Computed values

With PBEsol, we obtain for Zr2Sc2LuCsN6 [No. 164] an elastic shear modulus of 99 GPa and a Young's modulus (Y) of 246 GPa.